DFT results

Calculations on Ag4In7Bi in Amm2 with PBE yield a formation energy of -0.02 eV per atom.
Calculations on orthorhombic W₂CoNi in Pmmm with AM05 yield a density of states within about 0.2 eV of the Fermi level of 0.681 states/eV per atom and a mean Fermi velocity of 3.875 10⁵ m/s.
Calculations on rhombohedral SrSnSe₂ in R3̄m with HSE06@PBE yield a calculated smallest direct gap of 1.618 eV.
With PBE, we obtain for the (112̄0) WC-type NbN surface (slab thickness = 7.3 Å) (remark: doubtful: it includes the strain energy of another functional's geometry) a surface energy of 2.89 J/m².
Calculations on the (112̄0) CuPt-ordered InP₀.₅As₀.₅ surface (slab thickness = 4.2 Å) with PET-MAD-S 1.6 (machine-learned potential) yield a surface energy of 0.53 J/m².
Calculations on boron replacing silicon (site 2 of 4) in trigonal ordered Si₀.₅Ge₀.₅ in P3m1 (site fraction 1/16) with PBE yield a calculated widest gap near the Fermi level of 0.406 eV and a calculated gap between filled and empty levels of 0.000 eV. When Si0.5Ge0.5 (alloy, amorphous) is measured, the optical gap is 1.45 eV (film, hydrogenated a-Si,Ge:H, about 50 at.% Ge, glow discharge, Tauc plot).
With PBE, we obtain for a neutral Ta vacancy (site 2 of 4) in Ta5NbN6 in Cm (24-atom cell, from the pure elements) a formation energy of 4.02 eV.
Calculations on Cr substituting for Fe in MnFeNi in P3m1 (11.1% Cr) with revPBE yield a density of states within about 0.4 eV of the Fermi level of 1.351 states/eV per atom.
With LDA, we obtain for the (101̄0) wurtzite MgSe surface (slab thickness = 11.0 Å) (remark: doubtful: it includes the strain energy of another functional's geometry) a surface energy of 0.57 J/m².
Calculations on trigonal NbS₂ in P3̄m1 with MACE-MPA-0 (machine-learned potential) (remark: doubtful: it includes the strain energy of another functional's geometry) yield a formation energy of -0.94 eV per atom. In experiments on NbS2 (phase not stated), the formation enthalpy is -356 kJ/mol (298.15 K).
Calculations on a neutral O vacancy (site 3 of 4) in VNbO4 in P21 (36-atom cell) with PBEsol yield a mean outward shift of the defect site's first shell of neighbours of 0.231 Å and a largest shift of a host atom of 0.337 Å.
With PBE, we obtain for rhombohedral In₂AlGaS₆ in R3 (remark: doubtful: it includes the strain energy of another functional's geometry) a formation energy of -0.63 eV per atom.
With PBE, we obtain for a sheet of CdAsO3 an electron affinity of 6.34 eV.
With r2SCAN+rVV10, we obtain for a sheet of rhombohedral Bi₂Te₃ in R3̄m (1 layer thick) a mean electron effective mass of 0.11 electron masses.
Calculations on tellurium replacing bromine (next to 2 Cd) in orthorhombic CdMgBr₂I₂ in Pmm2 (doped with 25% tellurium) with r2SCAN+rVV10 yield a net spin moment of the cell of 1 μB and a largest spin moment on one atom of 0.472 μB.
Calculations on trigonal HfWC in P3m1 with PBEsol yield a density of states within about 0.2 eV of the Fermi level of 0.362 states/eV per atom and a mean Fermi velocity of 2.247 10⁵ m/s.